chalcopyrite CdP2Si by r2SCAN+rVV10 -> magnetic moment 0.00 μB per atom